At the r²SCAN level, H interstitial near the amorphous La2O3/amorphous SiO2 interface (d = 4.2 Å from interface 1 into a-SiO2, bonding: 1 O (q = +1), 1 Si (q = -1)) (remark: one site in one model; a metastable level in HSE06; its depth differs with its charge; the same calculation in HSE06 missed its lab check) shows a thermodynamic transition level ε(0/-1) relative to the valence band maximum of amorphous La2O3 of 1.23 eV.
At the HSE level, H interstitial near the amorphous La2O3/amorphous HfO2 interface (d = 5.2 Å from interface 1 into a-HfO2, bonding: 1 O (q = +1), 3 Hf (q = -1)) (remark: one site in one model; this method missed its lab check) shows a thermodynamic transition level ε(+1/-1) relative to the valence band maximum of amorphous La2O3 of 2.98 eV, a (+1/-1) charge transition level below the CBM of amorphous La2O3 of 1.74 eV, a thermodynamic transition level ε(+1/-1) relative to the valence band maximum of amorphous HfO2 of 3.66 eV and a (+1/-1) charge transition level below the CBM of amorphous HfO2 of 1.89 eV.